{"compound": "ZnHg4CdSe6(010) surface", "space_group": "Cm, #8", "system": "12.8 Å thick film", "method": "GGA-PBEsol", "mean distance to the nearest neighbour [Å]": 2.540, "distance between the film's outermost nuclei [Å]": 11.21, "shortest distance between two atoms [Å]": 2.416}
{"compound": "InTe", "space_group": "P6_3/mmc, #194", "system": "two-dimensional crystal, 1L", "method": "PBE+D3(BJ)", "mean distance to the nearest neighbour [Å]": 2.824, "height between the outermost atoms [Å]": 5.600, "lattice constant a [Å]": 4.313}
{"compound": "AlRuTi2(110) surface", "space_group": "P4/mmm, #123", "system": "6.6 Å thick film", "method": "GGA-PBEsol", "mean distance to the nearest neighbour [Å]": 2.611, "distance between the film's outermost nuclei [Å]": 4.726, "shortest distance between two atoms [Å]": 2.528}
{"compound": "Ga3PSb2(100) surface", "space_group": "Imm2, #44", "system": "8.3 Å thick film", "method": "r²SCAN", "mean distance to the nearest neighbour [Å]": 2.444, "distance between the film's outermost nuclei [Å]": 6.993, "shortest distance between two atoms [Å]": 2.317}
{"compound": "TaNbC2", "space_group": "P-6m2", "system": "(11-20) surface, 6.1 Å film", "method": "GGA-PBEsol", "mean distance to the nearest neighbour [Å]": 2.099, "distance between the film's outermost nuclei [Å]": 4.418, "shortest distance between two atoms [Å]": 2.023}
{"compound": "AlIn2As3(100) surface", "space_group": "I-4m2, #119", "system": "8.5 Å thick film", "method": "GGA-PBE", "mean distance to the nearest neighbour [Å]": 2.568, "distance between the film's outermost nuclei [Å]": 7.014, "shortest distance between two atoms [Å]": 2.455}
{"compound": "rutile CrO2(100) surface", "system": "4.4 Å thick film", "method": "GGA-PBEsol", "mean distance to the nearest neighbour [Å]": 1.781, "distance between the film's outermost nuclei [Å]": 3.868, "shortest distance between two atoms [Å]": 1.775}
{"compound": "NbC", "system": "(0001) film, about 9 Å thick, with Al for the outermost Nb", "method": "GGA-PBE", "mean distance to the nearest neighbour [Å]": 2.126, "height between the outermost atoms [Å]": 6.655, "distance from a replaced site to the nearest atom of the rest of the film [Å]": 2.143}
{"compound": "MoTe4Br", "space_group": "P-1, #2", "system": "two-dimensional crystal, 2L", "method": "PBE+D3(BJ)", "mean distance to the nearest neighbour [Å]": 2.762, "height between the outermost atoms [Å]": 10.95, "mean spacing of the layers [Å]": 6.455}
{"compound": "chalcopyrite SnCdAs2(110) surface", "system": "4.3 Å thick film", "method": "GGA-PBEsol", "mean distance to the nearest neighbour [Å]": 2.560, "distance between the film's outermost nuclei [Å]": 3.123, "shortest distance between two atoms [Å]": 2.546}
{"compound": "Fe2CoPt", "space_group": "Cmcm", "system": "(001) surface, 8.1 Å film", "method": "GGA-PBEsol", "mean distance to the nearest neighbour [Å]": 2.438, "distance between the film's outermost nuclei [Å]": 6.367, "shortest distance between two atoms [Å]": 2.359}
{"compound": "CrMo3N4(10-10) surface", "space_group": "P-3m1, #164", "system": "7.3 Å thick film", "method": "GGA-PBEsol", "remark": "doubtful", "mean distance to the nearest neighbour [Å]": 2.046, "distance between the film's outermost nuclei [Å]": 6.277, "shortest distance between two atoms [Å]": 1.912}